CaNiSi₂O₆ clinopyroxene, +1% uniaxial strain along [001] by MACE-MPA-0 (machine-learned potential) -> energy relative to the unstrained cell 0.562 meV/atom, uniaxial stress, positive in tension 1.590 GPa